First-principles data

We ran LDA on ordered Hf0.5Zr0.5N(100) in Pmmn, orthorhombic (14.1 Å film) and found that its work function Φ is 4.01 eV.
When a (110) film of Ta8Zn (about 14 Å thick, with Nb for the outermost Ta) is calculated with vdW-DF3-opt2, the work function Φ is 4.84 eV.